We ran transition-state theory on optB88-vdW//r²SCAN+rVV10 on the reaction O-H* + Hf(NMe2)4 → O-Hf(NMe2)3* + HNMe2 (Hf(NMe2)4 = tetrakis(dimethylamido)hafnium) at a full inhibitor layer of trimethoxy(propyl)silane (bound by Si(nPr)(OMe)3 + H* → SiC5H13O2* + CH4O; 2.8 per nm²), less one molecule per cell, on amorphous SiO₂ with 4.1 OH per 100 Å² of surface (1.45 nm² supercell, gas pressure 10 Pa) (remark: not checked against measurements; one patch of a glass that a learned potential made; the slab has a lower form; with estimated vibrations) and found that its Arrhenius activation energy of the reaction from the adsorbed state (250 °C) is 0.02 eV, its log10 of the rate constant of the reaction from the adsorbed state in s⁻¹ (250 °C) is 10.8, its log10 of the reverse rate constant in s⁻¹ (250 °C) is 4.2, its Arrhenius activation energy of desorption of the gaseous product (250 °C) is 0.72 eV, its log10 of the rate constant of desorption of the gaseous product in s⁻¹ (250 °C) is 8.9 and its log10 of the reaction probability per collision (250 °C) is 0.0.